DFT results

formula, symmetry, case, theory, remark, formation energy [eV per atom]
Mo2RhCo, P4/mmm, -, BEEF-vdW, doubtful: it includes the strain energy of another functional's geometry, -0.03
BiAl₂Rb₂AsH₂, "Pm, monoclinic", (3+3) SL, GGA-PBEsol, -, -0.33
ZnCo₄Fe₂Si, "P4/mmm, tetragonal", (1+1) SL, HSE, doubtful: it includes the strain energy of another functional's geometry, -0.30
Zr₆Ge₂N, "P-31m, trigonal", -, LDA, doubtful: it includes the strain energy of another functional's geometry, -0.65
NiCoHf₂, "Amm2, orthorhombic", -, HSE, doubtful: it includes the strain energy of another functional's geometry, -0.32
L10 CoPt, P4/mmm, -, r²SCAN, doubtful: it includes the strain energy of another functional's geometry, -0.14
HfSSe, -, atomically thin sheet, r2SCAN+D3(BJ), -, -1.65
Ni₄Co₄N, "Pmm2, orthorhombic", (2+2) SL, GGA-PBEsol, -, 0.02
MoCs₂I₃Br₃, "P-3m1, trigonal", (2+2) SL, MS-PBEl, doubtful: it includes the strain energy of another functional's geometry, -1.00
TaHfSi, "Ima2, orthorhombic", -, GGA-PBEsol, -, -0.69
SnCoCuAu, "Pmmm, orthorhombic", -, r²SCAN, -, 0.17
SnTi₄Sb, "P-3m1, trigonal", (2+2) SL, r²SCAN, -, -0.40